First-principles data

r2SCAN+rVV10 gives a surface N atom (bonded to 2 Si, and to F of the adsorbate; accepting an H bond from O; 1.4 Å below the adsorbate-free surface's top heavy atom) beside reacted F2 (split into HF (with H from the slab, with no bond to the surface) and F (on N)) on β-Si$_3$N$_4$(0001) (6.0 OH/nm², 6.0 NH/nm²) (adsorbate coverage of 0.67 per nm²) (remark: the surface is metastable, as it has a lower form; other products may be lower) a length of the shortest nitrogen–silicon bond of 1.72 Å, a N-Si bond length (max) of 1.75 Å, a surface–adsorbate N–F bond length of 1.45 Å and a H···A hydrogen-bond length (accepted from O) of 2.31 Å.
r2SCAN + SOC + Boltzmann transport with a constant mean free path gives half-Heusler MgNiSb (relaxed using the r2SCAN functional) (remark: the same calculation in r2SCAN missed its lab check) a n$_H$(295 K) from the magnitude of the mean Hall coefficient of 2.73 ×10²² cm⁻³ and a Hall mobility per nanometre of carrier mean free path (T = 295 K) of 2.14 cm²/(V s).
LAK on r2SCAN geometries gives an O atom (bonded to 3 In and 1 Ga; to 2 In and 1 Ga without the defect; 3.30 Å from the defect) at interstitial H (charge -1; as H on metal; nearest metals In at 1.8 Å, In at 2.0 Å, Ga at 2.8 Å, In at 3.1 Å and Zn at 3.2 Å) in amorphous In-Ga-Zn oxide (In:Ga:Zn = 2:2:1) (remark: such values missed their lab check; a learned potential made the glass; usually not the lowest form at this charge) a C_Q(¹⁷O) of -3.89 MHz.
LAK on r2SCAN geometries predicts that a Ga atom (bonded to 4 O at 1.84 to 1.88 Å) in am-InGaZnO$_4$ (undefected host, quenched structure no. 5) (remark: such values missed their lab check; a learned potential made the glass) has a ⁷¹Ga C_Q of 8.9 MHz.
r2SCAN ΔSCF on r2SCAN+rVV10 geometries gives a C atom (in C6H19N2Si, which has no bond to the surface; bonded to 3 H and N; C-N 1.49 Å; one of 3 alike) of reacted SiMe2(NMe2)2 (turned into C6H19N2Si (with H from the slab, with no bond to the surface)) on hydroxylated anatase TiO$_2$(001) slab with 4.7 terminally bound OH per nm² of surface (adsorbate coverage of 0.78 per nm²) (remark: its lab check passed, but had no case like this; the real surface's full reconstruction is left out; other products may be lower) an E$_B$(C 1s) (adsorbate-free surface E$_{vac}$ = 0, calibrated to one experimental line) of 291.98 eV.
r2SCAN+rVV10 on r2SCAN geometries predicts that cleavage on the (10-10) plane of tantalum mononitride (TaN) (No. 187) (isostructural with WC, split between atomic planes initially 1.70 Å apart, exposing N on one face and Ta on the opposite face) (remark: not checked against measurements) has a relaxed work of separation W$_{sep}$ in the 1×1 surface cell (both surfaces combined) of 4.96 J/m2, a rigid W$_{sep}$ (both faces together, unrelaxed) of 7.67 J/m2 and an ideal cleavage strength (rigid separation, estimated at the opening where the r2SCAN stress peaks) of 64.9 GPa.
r2SCAN + SOC gives MgZn2-type ZrRu$_2$ (relaxed using the r2SCAN functional) a Sharvin conductance per unit area through the (0001) plane of 0.489 ×10¹⁵ S/m², a Sharvin conductance per unit area through the (10-10) plane of 0.406 ×10¹⁵ S/m², a Sharvin conductance per unit area through the (11-20) plane of 0.409 ×10¹⁵ S/m² and a Sharvin conductance per unit area through the (10-11) plane of 0.454 ×10¹⁵ S/m².
optB88-vdW//rev-vdW-DF2 predicts that the CHCHCHCO/Ru(0001) adsorption system (remark: the same calculation in rev-vdW-DF2 missed its lab check) has a ΔE$_{form}$ with CH$_4$, H$_2$O and H$_2$ gases as the energy reference of 3.47 eV.
HSE06 hybrid DFT gives a Si atom (bonded to 4 O at 1.60 to 1.65 Å; 4.8 Å into the amorphous SiO2 from the interface) in a stack of SiO$_2$/Ge(001) interface (remark: one small model of the interface) a Si IAO charge (ground state) of 1.82 e.
r2SCAN-D4//ωB97X-D3(BJ) predicts that the gas-phase oxidative addition of SiH$_4$ to RhCl(CO)$_2$ to form RhH(SiH$_3$)Cl(CO)$_2$ (remark: the same calculation in ωB97M-V missed its lab check on activation energies; a lower saddle may exist) has a H(TS) − ΣH(isolated starting reactants) at 298 K for step 2 of 2 on the singlet path of -73.1 kJ mol⁻¹.
ωB97M-V/SMD//B3LYP-D4 with 12 explicit outer waters predicts that the protolytic equilibrium [Sb(C$_6$H$_4$O$_2$)(OH)(H$_2$O)] ⇌ [Sb(C$_6$H$_4$O$_2$)(OH)$_2$]⁻ + H⁺ in aqueous medium (ligand, in any protonation state: catecholate) (remark: this method missed its lab check; the method's mean absolute error on like measurements is 1.6 log units) has a −log K$_a$ at 25 °C of 6.2 and a ΔG°_rxn(25 °C) of 35.5 kJ mol⁻¹.
rev-vdW-DF2 gives the band of the symmetric Mo-O stretch of O bonded to Hf and Mo (mixed with the skeletal bend at Hf bonded to seven O; one mode per cell) at the reacting site after the step O-H* + MoO2Cl2 → O-MoO2Cl* + HCl on hydroxylated m-HfO$_2$(-111) with 2.3 terminal and 2.3 bridging OH groups per nm² (1.3 nm² surface cell) (remark: the product may have lower forms) a mean bond distance of the stretching bonds of 1.769 Å.
ωB97M-V/SMD//B3LYP-D4 gives the aqueous cleavage of the Ge-O bond of GeF3-OGe(OH)3 (a cluster model of GeO2) by HF with H3O⁺ (3 further explicit waters, etchant at 1 mol/L, its parts already together, associative path) (remark: this method missed its lab check; the change with temperature is unreliable) a Gibbs free energy barrier at 80 °C (largest rise from the reactants or any preceding minimum) of 43.1 kJ mol⁻¹ and a decadic logarithm of the Eyring–Polanyi rate per bond in s⁻¹ at 80 °C with the pre-formed etchant complex at 1 mol dm⁻³ of 6.5.
harmonic transition-state theory on optB88-vdW//rev-vdW-DF2 predicts that the surface step CCCHCHCHO* + O* → CCCHCCHO* + OH* on the (111) face of copper (remark: the same calculation in rev-vdW-DF2 missed its lab check on barriers) has a 200 °C forward rate constant per site at unit coverages, log10(k/s⁻¹) of 4.7, a 300 °C forward rate constant per site at unit coverages, log10(k/s⁻¹) of 6.1, a 400 °C forward rate constant per site at unit coverages, log10(k/s⁻¹) of 7.1 and a log10 of the reverse rate coefficient in s⁻¹ per surface site at 300 °C, for unit coverages of the reacting species of 4.9.
DFT (PBEsol) predicts that ZrO$_2$:Gd (Pca2₁, 6.25% cation-site substitution, 1.56% of O sites vacant for charge balance) (polar-phase (111) in-plane lattice, ε$_∥$ = -2%, this phase in its lowest-energy epitaxial orientation, single quasirandom Zr$_{30}$Gd$_2$O$_{63}$ supercell) (remark: not checked against measurements; the best-oriented polar phase is strongly distorted) has a shortest lattice parameter of the pseudocubic cell of 5.076 Å, a second-longest pseudocubic lattice parameter of 5.122 Å and a longest pseudocubic lattice parameter of 5.177 Å.
HSE06 hybrid DFT predicts that ZrO$_2$:Pb (Pca2₁, 6.25% cation-site substitution, 3.12% of O sites vacant for charge balance) (cell and ions relaxed to zero stress, single Zr$_{30}$Pb$_2$O$_{62}$ SQS cell, single-domain state, 1 along the long axis, 3 along P measured from the fluorite phase) (remark: not checked against measurements) has a piezoelectric tensor component e$_{33}$ of -1.18 C/m2, a piezoelectric tensor component e$_{31}$ of -1.96 C/m2, a piezoelectric tensor component e$_{32}$ of -1.93 C/m2, a piezoelectric tensor component e$_{15}$ of -0.33 C/m2 and a piezoelectric tensor component e$_{24}$ of 0.58 C/m2.
scalar-relativistic PBE0 gives the He–Sn pair (neutral atoms, isolated) (lowest potential curve found, separated-atom asymptote set to zero) (remark: not checked against measurements) a V(r = 0.35 Å) of 604.0 eV, a V(r = 0.4 Å) of 427.3 eV, a V(r = 0.45 Å) of 310.9 eV, a V(r = 0.5 Å) of 232.3 eV, a V(r = 0.6 Å) of 138.7 eV and a V(r = 0.7 Å) of 87.26 eV.
r2SCAN+rVV10 gives ZrO$_2$ (polar orthorhombic, No. 29) doped with Ta on 6.25% of cation sites and N on 3.12% of anion sites (cell and ions relaxed to zero stress, single Zr$_{30}$Ta$_2$O$_{62}$N$_2$ SQS cell, single-domain state, 1 along the long axis, 3 along P measured from the fluorite phase) a clamped-ion e33 of 0.66 C/m2, an ionic contribution to the piezoelectric coefficient e33 of -2.28 C/m2 and a C33 (clamped-ion) of 432 GPa.
r2SCAN+rVV10 gives individual Fe atom on a free-standing 1H-WSe$_2$ membrane with a hole of one W atom and the six Se atoms bonded to it (adsorption minimum, periodically repeated 74-atom sheet) a HOMO energy referenced to vacuum at the atom-bearing face of -5.26 eV and a LUMO energy relative to the vacuum level on the atom's side of -5.11 eV.
ωB97M-V//ωB97X-D3(BJ) predicts that gas-phase TiOCl$_2$ fragmenting into TiOCl and atomic chlorine (remark: not checked against measurements; unsure, as CCSD(T) disagrees) has a bond dissociation energy (BDE) at 0 K of 4.41 eV.
DD-RSH-CAM (Thomas-Fermi range) predicts that non-crystalline In-Al oxide with In and Al in a 2:1 molar ratio (remark: a learned potential made the glass; not checked against measurements; this method's gaps are too wide, to judge by measurements on In-Ga-Zn oxides; larger cells give narrower gaps) has a calculated gap with band-tail states included of 4.40 eV.
r2SCAN+rVV10 gives wurtzite Al0.67Sc0.33N with Y on 16.7% of the cation sites ((0001) film at -2% biaxial strain, one quasi-random Al24Sc16Y8N48 cell) an effective coordination number around Al of 4.0, a mean Al bond length of 1.909 Å, an effective coordination number around Sc of 4.0, a mean Sc bond length of 2.085 Å, an effective coordination number around Y of 4.0 and a mean Y bond length of 2.213 Å.
optB88-vdW//rev-vdW-DF2 predicts that SiFN(CH$_3$)$_2$(ads) on NbSi$_2$(10-12) with Si termination (remark: the same calculation in rev-vdW-DF2 missed its lab check) has a formation energy against CH$_4$(g), NH$_3$(g), SiH$_4$(g), HF(g) and H$_2$(g) of -0.94 eV.
LC-ωPBE-D3(BJ)/SMD//B3LYP-D4 with no outer waters gives the aqueous equilibrium [CrO2F3]⁻ + HF ⇌ [CrOF4(OH)]⁻ (remark: not checked against measurements, and ωB97M-V/SMD's mean absolute error on binding constants is 8.1 log units) a log K value for the reaction at 25 °C of -23.3.
LC-ωPBE-D3(BJ)/SMD//B3LYP-D4 with no outer waters predicts that the aqueous conversion of [Cu(C2O4)(OH)(H2O)2]⁻ (square pyramidal, doublet, ligand bound by 2 carboxyl O) to [Cu(C2O4)(OH)(H2O)]⁻ (square planar, doublet, ligand bound by 2 carboxyl O) (balanced by liquid water; ligand, in any protonation state: oxalate) (remark: not checked against measurements) has a standard Gibbs free energy change at 25 °C of -10.8 kJ mol⁻¹.
r2SCAN meta-GGA predicts that titanium monoaluminide (TiAl) (No. 123) (L10 structure, in tension along [001], other stresses relaxed) (remark: not checked against measurements; approximate; only a few wavevectors were tested) has a Cauchy stress at the first lattice instability (elastic type) of 22.1 GPa and a tensile engineering strain at first instability of 18.9 %.
LAK on r2SCAN geometries predicts that an In atom (bonded to 6 O at 2.12 to 2.30 Å) (the lower in coupling of 2 such) in amorphous ternary oxide containing indium and zinc in a mole ratio of 1 to 3 (undefected host, quenched structure no. 3) (remark: such values missed their lab check, which had only other elements; a learned potential made the glass) has a C_Q(¹¹⁵In) of -72 MHz.
transition-state theory on optB88-vdW//r2SCAN+rVV10 (no better than guessing on published processes) predicts that the initial uptake of tricarbonyl(1,3-cyclohexadiene)ruthenium after the inhibitor butanal (100 Pa; a full layer wherever it stays) on clean (100) face of TiN versus amorphous Si$_3$N$_4$ carrying 4.3 NH$_2$ and 4.3 NH groups per square nanometer (at 10 Pa precursor) (remark: r2SCAN+rVV10 missed its lab check on sticking probabilities; first steps on ideal surfaces, not a film's selectivity; one patch of a glass that a learned potential made; the slab has a lower form; this approach missed its lab check on selectivity; uptake on TiN(100) may be too low) has a log10 of the uptake rate on TiN(100) over that on Si$_3$N$_4$ at 150 °C of -42.2, a log10 of the uptake rate on TiN(100) over that on Si$_3$N$_4$ at 250 °C of -34.5 and a log10 of the uptake rate on TiN(100) over that on Si$_3$N$_4$ at 350 °C of -29.3.
HISS + transition-state theory with r2SCAN prefactors gives O vacancy in amorphous In–Ga–Zn–O with a cation ratio In:Ga:Zn of 2:1:3 (average over samples) (remark: a learned potential made the glass; not checked against measurements) a log D (base 10, D in cm²/s) at 100 °C with E$_F$ pinned at the CBM and trapping in the 0 charge state of -22.4, a log D (base 10, D in cm²/s) at 200 °C with E$_F$ pinned at the CBM and trapping in the 0 charge state of -18.0, a log D (base 10, D in cm²/s) at 300 °C with E$_F$ pinned at the CBM and trapping in the 0 charge state of -15.1 and a log D (base 10, D in cm²/s) at 400 °C with E$_F$ pinned at the CBM and trapping in the 0 charge state of -13.0.
HSE06 on r2SCAN geometries predicts that C on In's site at the antiphase boundary on (110) in indium(III) arsenide (InAs) (No. 216) (after a lateral shift from the ideal structure, charge state +1) (remark: not checked against measurements; the reference site may not be converged) has a ΔE$_{seg}$ (site adjacent to the fault plane, nearest position, negative = segregation favored) of -0.852 eV.
PBEsol ΔSCF on r2SCAN+rVV10 geometries gives a surface In atom (bonded to 4 F and 2 O; 1.3 Å below the surface's top heavy atom) of fluorinated bixbyite In2O3(111), with 10.1 F per nm² (remark: its lab check passed, but had no case like this; one of several forms of this termination; its calibration, in a metal, may not carry over) an In 3d5/2 CEBE (vs. vacuum, calibrated to one measured line) of 451.46 eV.
HSE06 hybrid DFT gives an O vacancy holding two H in amorphous In-Ga-Zn oxide (In:Ga:Zn = 2:3:1) (remark: a learned potential made the glass; not checked against measurements; in r2SCAN it would probably ionise first at some sites; a larger cell would probably lower r2SCAN's barrier at some sites) a site-to-site spread (1σ) in the lowest elementary-step reaction barrier from two metal-coordinated H to H$_2$ at charge 0 of 0.23 eV.